* Cu (space group Fm-3m), Mg-H pair (Mg on Cu's site and interstitial H), 108-site supercell, 3.09 Å apart, sharing 3 host neighbours, H beside 6 Cu: DFT-r2SCAN change in relaxation volume upon pair formation 0.3 Å3, maximum displacement d_max of the host atoms 0.07 Å, net Bader charge of magnesium 1.53 e, shortest Mg-Cu interatomic distance 2.57 Å, off-centre shift of magnesium relative to its lattice site 0.02 Å, net Bader charge of hydrogen -0.28 e